Computed values

Task: estimate the rVV10 result for CrGa2Te4 (P-3m1).
Answer: calculated electronic band gap 0.00 eV

Task: estimate the DFT-LDA result for VNb (Cmmm) (on the lattice of TaNb).
Answer: calculated electronic band gap 0.00 eV

Q: What does HSEsol give for CaVO2 (R-3m) (remark: not the ground state)?
A: The calculated electronic band gap is 1.50 eV.

Q: What does HSE06+D3(BJ) give for BeS (P-3m1)?
A: The calculated electronic band gap is 4.51 eV.
Experimentally, BeS (F-43m) has a band gap of 5.5 eV.

Q: What does DFT (PBEsol) give for ordered Mg0.8Zn0.2Se (R3m) (at 3 GPa)?
A: The calculated electronic band gap is 2.06 eV.

Task: estimate the RS-DDH+SOC result for ZnS (I4/m).
Answer: calculated electronic band gap 3.79 eV
When ZnS (sphalerite, F-43m) is measured, the band gap is 3.6 eV (at Γ).

Q: What does DFT-LDA give for SnHfS4 (R3m)?
A: The calculated electronic band gap is 0.00 eV.

Q: What does rVV10 give for MoIrAl (Imma)?
A: The calculated electronic band gap is 0.00 eV.

Task: estimate the DD-r2SCANH result for K2CdSiTe4 (I-42m) (+3.6% shear strain between [110] and [001]).
Answer: calculated electronic band gap 2.28 eV

Task: estimate the r2SCAN50 result for stannite-type Cu2ZnSnS4.
Answer: calculated electronic band gap 4.24 eV

Q: What does HSE06 hybrid DFT give for LiRhSe2 (P-3m1)?
A: The calculated electronic band gap is 1.34 eV.

Task: estimate the DFT-LDA result for Mg2ScPd3 (P4/mmm) (+1.5% uniaxial strain along [110]).
Answer: calculated electronic band gap 0.00 eV